First-principles data

amorphous Si3N4 film surface with NH2 and NH site densities of 4.3 and 4.3 nm⁻², respectively, full inhibitor layer of methanethiol (bound by MeSH + NH2* → CH3S* + NH3), lateral cell area 1.16 nm², 3.4 molecules per square nanometre | r2SCAN+rVV10 (remark: one patch of a glass that a learned potential made; the slab has a lower form; this layer may not form) | mean d_S-Si at the adsorbate-surface interface 2.16 Å | average total Bader charge of the largest chemisorbed fragment of a molecule -0.71 e | change in cell dipole moment relative to the uninhibited surface, positive with the positive end outward -0.47 e Å